Calculated properties

DFT-r2SCAN run on Si2N2O (space group Cmc21), Al on Si's site next to P on Si's site, charge 0 finished: Si Bader charge (mean of 2 atoms, 3.3 Å from defect centre) = 3.13 e, Si Bader charge (mean of 2 atoms, 3.4 Å from defect centre) = 3.12 e, Si Bader charge (mean of 2 atoms, 3.9 Å from defect centre) = 3.13 e, Si Bader charge (mean of 2 atoms, 4.0 Å from defect centre) = 3.13 e
r²SCAN on r²SCAN+rVV10 geometries run on bare β-Si3N4(0001), surface Si atom (bonded to 3 N and H; 0.4 Å below the adsorbate-free surface's top heavy atom) beside intact adsorbed SiH3(NiPr2), coverage 0.67 per nm² (remark: the surface is metastable, as it has a lower form; at best metastable, as a reacted form is lower) finished: Bader atomic charge q(Si) in the electronic ground state = 2.96 e, Bader charge on core-ionised Si, counting the hole's positive charge = 2.71 e
DFT-r2SCAN run on indium monophosphide (InP), pair made of a Si-on-In substitution and a P antisite on the In site, charge +1, atom: Si with 4 P at 2.20 to 2.31 Å, part of the defect finished: ground-state q_Bader(Si) = 1.88 e
r²SCAN on r²SCAN+rVV10 geometries run on bare AlN(10-10), Si atom (in H4Si2; bonded to 2 H and Si, and to N of the surface; one of 2 alike) of reacted Si2H6 (split into H4Si2 (on N) and 2 × H (on Al)), coverage 1.08 per nm² (remark: other products may be lower) finished: Bader atomic charge q(Si) in the electronic ground state = 2.07 e, Bader charge on core-ionised Si, counting the hole's positive charge = 1.16 e, Bader electron gain ΔN of the adsorbate in response to core ionization (overestimates the transferred charge) = 0.51
DFT-r2SCAN run on hafnium(IV) silicate (HfSiO4) (space group I41/amd), pair made of a N-on-O substitution and a F-on-O substitution, charge state 0 finished: Q_Si (Bader, single atom at r = 1.1 Å from the defect centre) = 3.13 e, Q_Hf (Bader, single atom at r = 2.0 Å from the defect centre) = 2.69 e, O Bader charge (mean of 2 atoms, 2.5 Å from defect centre) = -1.48 e, O Bader charge (mean of 2 atoms, 2.6 Å from defect centre) = -1.48 e, Q_O (Bader, single atom at r = 3.0 Å from the defect centre) = -1.49 e, Q_O (Bader, single atom at r = 3.3 Å from the defect centre) = -1.47 e
DFT-r2SCAN run on Si interstitial in a-Ni50Ta50, initially placed in the largest voids and relaxed, averaged over sites (remark: a learned potential made the glass) finished: q_Bader(Si) at the lowest-barrier saddle point = -0.40 e, V_Bader(Si) at the lowest-barrier saddle point = 13.6 Å³, magnetic moment of Si at the saddle point of the lowest-barrier hop = 0 Bohr magnetons, distance from Si to its nearest atom at the easiest hop's saddle = 2.21 Å
r²SCAN on r²SCAN+rVV10 geometries run on bare monoclinic HfO2(001), Si atom (bonded to 3 C and Cl) of intact adsorbed SiMe3Cl, coverage 0.95 per nm² (remark: the surface is metastable, as it has a lower form; at best metastable, as a reacted form is lower; a bond of the surface opens) finished: Bader atomic charge q(Si) in the electronic ground state = 2.77 e, Bader charge on core-ionised Si, counting the hole's positive charge = 1.84 e, Bader electron gain ΔN of the adsorbate in response to core ionization (overestimates the transferred charge) = 0.12
DFT-r2SCAN run on platinum dialuminide (PtAl2) (space group Fm-3m), Si-on-Al substitution finished: Bader charge on Si = 0.78 e, local magnetic moment on Si = 0 Bohr magnetons, trace of the relaxation volume tensor = -2.7 Å³, shortest silicon-platinum distance = 2.49 Å, shortest silicon-aluminum distance = 2.95 Å
r²SCAN on r²SCAN+rVV10 geometries run on clean C54 TiSi2(001) surface, surface Si atom (bonded to 4 Ti and 3 Si, and to N of the adsorbate; 0.1 Å below the adsorbate-free surface's top heavy atom) beside intact adsorbed NH, surface coverage 0.64 nm⁻² (remark: the thin slab distorts; the surface is metastable, as it has a lower form) finished: Bader atomic charge q(Si) in the electronic ground state = 0.23 e, Bader charge on core-ionised Si, counting the hole's positive charge = -0.32 e
r²SCAN on r²SCAN+rVV10 geometries run on bare (10-10) face of GaN, Si atom (bonded to 4 F, and to N of the surface) of intact adsorbed SiF4, surface coverage 1.01 nm⁻² (remark: partly dissociated, with a bond stretched by over 18%) finished: Bader atomic charge q(Si) in the electronic ground state = 3.22 e, Bader charge on core-ionised Si, counting the hole's positive charge = 3.37 e, Bader electron gain ΔN of the adsorbate in response to core ionization (overestimates the transferred charge) = 0.43
r²SCAN on r²SCAN+rVV10 geometries run on Ru(0001)-(2×2) with 0.25 ML of O in hcp sites, Si atom (in C8H20N2Si; bonded to 2 N, and to O and 2 Ru of the surface) of reacted SiH2(NEt2)2 (split into C8H20N2Si (on O and Ru) and 2 × H (on Ru)), surface coverage 0.57 nm⁻² (remark: other products may be lower) finished: Bader atomic charge q(Si) in the electronic ground state = 2.54 e, Bader charge on core-ionised Si, counting the hole's positive charge = 2.12 e, Bader electron gain ΔN of the adsorbate in response to core ionization (overestimates the transferred charge) = 1.12
DFT-r2SCAN run on TaTiN2 (space group I41/amd), vacancy-assisted Si migration, atomically ordered alloy, impurity substituting for nitrogen and paired with a vacant nitrogen site finished: net atomic charge of Si from Bader analysis, lowest-energy state = -1.13 e, m_Si, lowest-energy state = 0 Bohr magnetons, defect relaxation volume in the ground state = 10.8 Å³, nearest silicon-titanium separation in the lowest-energy state = 2.31 Å, nearest silicon-tantalum separation in the lowest-energy state = 2.37 Å, nearest silicon-nitrogen separation in the lowest-energy state = 2.92 Å
r²SCAN on r²SCAN+rVV10 geometries run on structurally distorted (100)-oriented cubic TaN with a bare surface, Si atom (bonded to 3 Cl, and to Ta of the surface) of intact adsorbed Si2Cl6, surface coverage 0.65 nm⁻² (remark: the thin slab distorts; the surface is metastable, as it has a lower form; partly dissociated, with a bond stretched by over 18%) finished: Bader atomic charge q(Si) in the electronic ground state = 1.48 e, Bader charge on core-ionised Si, counting the hole's positive charge = 0.79 e, Bader electron gain ΔN of the adsorbate in response to core ionization (overestimates the transferred charge) = 1.02
DFT-r2SCAN run on 4H-carborundum (space group P63mc), Cd-on-Si substitution, 4H polytype, charge -2, on the Si site with 4 C at 1.88 to 1.89 Å, atom: Si with 4 C at 1.81 to 1.91 Å, 3.1 Å from the defect finished: ground-state q_Bader(Si) = 2.74 e, Si Bader charge variation ΔQ with respect to the perfect lattice = 0.01 e
DFT-r2SCAN run on rhodium aluminide (RhAl) (space group Pm-3m), Si-on-Al substitution finished: Bader charge on Si = 0.71 e, local magnetic moment on Si = 0 Bohr magnetons, trace of the relaxation volume tensor = -1.1 Å³, shortest silicon-rhodium distance = 2.53 Å, shortest silicon-aluminum distance = 3.00 Å
r²SCAN on r²SCAN+rVV10 geometries run on Si(100)-(2×1), with one F on each dimer atom, surface Si atom (bonded to F and 3 Si, and to N of the adsorbate; 1.2 Å below the adsorbate-free surface's top heavy atom) beside intact adsorbed Zr(NMe2)4, coverage 0.85 per nm² (remark: at best metastable, as a reacted form is lower) finished: Bader atomic charge q(Si) in the electronic ground state = 1.22 e, Bader charge on core-ionised Si, counting the hole's positive charge = 0.10 e